With DD-PBE0 on HSE06 geometries, we obtain for interstitial iron in hexagonal gallium nitride (charge +1, spin 3/2, about C3v symmetry, nucleus: Ga with 4 N at 1.92 to 2.01 Å and 1 Fe at 2.53 Å, 2.53 Å from the atom with the most spin, mean of 3 alike) (remark: the isotropic part lacks core polarization) an A_iso(⁶⁹Ga) of -3.11 MHz and an axial hyperfine coupling constant b of ⁶⁹Ga (with A∥ = a + 2b) of -0.64 MHz.